When the reaction Ru(tmm)(CO)2* → Ru(CO)2* + tmm* on Ru(10-11) (tmm: trimethylenemethane) is calculated with harmonic transition-state theory on optB88-vdW//rev-vdW-DF2 (remark: the same calculation in rev-vdW-DF2 missed its lab check on barriers), the log10(k$_f$/s⁻¹) at 200 °C is 7.1, the log10(k$_f$/s⁻¹) at 300 °C is 8.4, the log10(k$_f$/s⁻¹) at 400 °C is 9.3 and the log10 of the reverse reaction rate per site in s⁻¹ at unit coverages and 300 °C is 5.5. We ran harmonic transition-state theory on r2SCAN+rVV10//rev-vdW-DF2 on the reaction Mo(C6H6)* + O* → Mo(cyclo[CCHCHCHCHCH])* + OH* on Mo(321) (remark: the same calculation in rev-vdW-DF2 missed its lab check on barriers; the barrier may be far too high, as the path may not begin at the reactant's lowest pose) and found that its common logarithm of the rate constant of the forward reaction in s⁻¹ per site, at 200 °C and unit coverages is -4.4, its common logarithm of the rate constant of the forward reaction in s⁻¹ per site, at 300 °C and unit coverages is -1.3, its common logarithm of the rate constant of the forward reaction in s⁻¹ per site, at 400 °C and unit coverages is 0.9 and its log10 of the reverse reaction rate per site in s⁻¹ at unit coverages and 300 °C is 1.9.